DFT results

| compound | symmetry | functional | calculated minimum direct band gap [eV] |
|---|---|---|---|
| Ge2Si5 | R3m | r2SCAN+rVV10 | 1.310 |